First-principles data

CH3CHCH2/Mo(110)
functional: detailed balance with unit sticking on r2SCAN+rVV10//rev-vdW-DF2
remark: the same calculation in rev-vdW-DF2 missed its lab check on binding energies
base-10 logarithm of the desorption rate constant in s⁻¹ at 200 °C: -3.4
base-10 logarithm of the desorption rate constant in s⁻¹ at 300 °C: 0.3
base-10 logarithm of the desorption rate constant in s⁻¹ at 400 °C: 2.8

SiF(CH3)3/Ru(0001)
functional: detailed balance with unit sticking on rev-vdW-DF2
remark: this method missed its lab check on binding energies
base-10 logarithm of the desorption rate constant in s⁻¹ at 200 °C: 11.3
base-10 logarithm of the desorption rate constant in s⁻¹ at 300 °C: 11.9
base-10 logarithm of the desorption rate constant in s⁻¹ at 400 °C: 12.4